First-principles data

DFT (PBE) gives a two-dimensional structure of ordered Mo₀.₅W₀.₅S₂ (remark: doubtful: it includes the strain energy of another functional's geometry) an alloy formation energy referenced to the corresponding MoS₂ and WS₂ sheets of -3.008 meV/atom.
DFT (PBE) gives a two-dimensional structure of ordered Mo₀.₇₅W₀.₂₅S₂ (remark: doubtful: it includes the strain energy of another functional's geometry) an alloy formation energy referenced to the corresponding MoS₂ and WS₂ sheets of -2.192 meV/atom.